crystal; space group; system; functional; remark; result; measured
Mg3(BO3)F3; P6_3/m, No. 176; -; r²SCAN+rVV10; -; "theoretical density 3.05 g/cc; energy above the convex hull of competing phases -18 meV atom⁻¹; cohesion energy 5.68 eV atom⁻¹"; density = 2.98 g/cm³ (fluoborite, natural mineral)
(1-10)-oriented Ba3TeO6 surface; P-1, No. 2; -; r2SCAN; -; surface energy 0.94 J/m2; -
K6AlO3; C2/m, No. 12; wavelength: 633, thickness: 10; r²SCAN, for the best-conducting or the mean polarisation; -; ħω_p of the lowest plasmon (most conductive polarisation or polarisation average) 2.40 eV; -
Li2Y2MgHfZr3N8; P1, No. 1; -; r2SCAN; -; net magnetization 0.00 μ_B/atom; -
Tl2CdSnS4; I-42m, No. 121; -; HSE06; -; calculated band-gap energy 1.54 eV; -
GeAs2Se3; P4_12_12, No. 92; -; HSE06, on the structure from r²SCAN+rVV10, of the electrons alone, at long wavelengths; -; "HSE06 birefringence 0.138; HSE06 refractive index 2.799"; -
(102)-oriented orthorhombic Ca2Si surface; -; -; r2SCAN; -; surface energy 0.84 J/m2; -
TlCu2TaTe4; C2, No. 5; -; r²SCAN+rVV10; -; enthalpy of formation -0.28 eV atom⁻¹; -
AgTe7; C2, No. 5; -; r²SCAN+rVV10; -; "G 15 GPa; elastic modulus 38 GPa"; -
Al2N3H3; Cmc21; -; r2SCAN; -; ε_s 6.2; -
GeSeS; P42mc; carriers: holes; HSE06 with spin-orbit coupling where it matters, at 300 K; -; HSE06 density-of-states hole mass m_dh 3.42 m₀; -
β-Lu2Si2O7; -; -; HSE06; -; enthalpy of formation -3.35 eV atom⁻¹; -
VBO4; C222_1, No. 20; -; HSE06; -; calculated band-gap energy 4.31 eV; -
Rb6MnInO6; P2_1, No. 4; temperature: 300; Boltzmann equation in r²SCAN+U; without scattering by spins; "average lattice thermal conductivity at 300 K (r2SCAN+U) 0.66 W/(m·K); r2SCAN+U BTE phonon thermal conductivity κ_ph in the direction of poorest heat conduction at 300 K 0.55 W/(m·K); lattice thermal conductivity anisotropy κ_max/κ_min at 300 K (r2SCAN+U, BTE) 1.52"; -
Si2TeS3; C2; -; r²SCAN+rVV10; -; enthalpy of formation -0.55 eV atom⁻¹; -
BePo; P6_3mc, No. 186; -; r2SCAN; -; incompressibility 50 GPa; -